clean Ge(100)-p(2×2) with buckled dimers, surface Ge atom (bonded to H and 3 Ge; 0.4 Å below the adsorbate-free surface's top heavy atom) beside reacted HCl (split into Cl (on Ge) and H (on Ge)), surface coverage 0.78 nm⁻² by HSE06 ΔSCF on r²SCAN+rVV10 geometries (remark: a 3p hole stands in for the 3d one; other products may be lower) -> Ge 3d5/2 XPS peak position on a binding-energy scale zeroed at the adsorbate-free surface's vacuum level and calibrated with one measured line 34.04 eV, binding energy offset of the germanium 3d5/2 photoemission peak from the substrate's own peak 0.22 eV